First-principles data

r²SCAN+rVV10 run on bare Ge(100), with buckled dimers (p(2×2)), band of the C-H stretch of CH3 bonded to N (the 2nd highest in wavenumber of 3 such; 2 modes per cell) at the reacting site after the step Hf(NMe2)4 → Hf(NMe2)3* + NMe2*, 1.3 nm² cell (remark: the product may have lower forms) finished: harmonic vibrational frequency of the band's lowest mode = 2891 cm^-1, harmonic wavenumber of the highest mode in the band = 2910 cm^-1
DD-PBE0 on HSE06 geometries run on aluminum nitride, Ni_{Al} defect, charge 0, spin 3/2, about C3v symmetry, nucleus: N with 4 Al at 1.89 to 1.90 Å, 4.78 Å from the atom with the most spin, mean of 9 alike finished: a_iso(¹⁴N) = 0.44 MHz, dipolar hyperfine coupling T of ¹⁴N (A∥ = A_iso + 2T) = 0.20 MHz, ¹⁴N NQCC = -0.02 MHz, spin-up minus spin-down electron count in the atom's Voronoi cell = 0.008 electrons